* Rb2Li2SnO4 [C2/m]: SevenNet-l3i5+D3(BJ) (machine-learned potential) ΔHf -1.8 eV per atom
* half-Heusler ScPdSb: WC ΔHf -1.1 eV per atom
* B5Al3P5As3 [P3m1]: GAM ΔHf 0.2 eV per atom
* ordered ZnS0.2Se0.8 [I4/mmm]: DFT (r2SCAN) ΔHf -0.6 eV per atom
* PbZrP2O8 [P-3m1]: DFT (LDA) ΔHf -2.7 eV per atom
* ReMoS3Te [P3m1]: rVV10 ΔHf -0.5 eV per atom
* Ca2CuNiGe2 [P-4m2]: PET-OMat-S (machine-learned potential) ΔHf -0.5 eV per atom
* ScIn2Ga2N5 [Imm2]: DFT-PBEsol ΔHf -0.5 eV per atom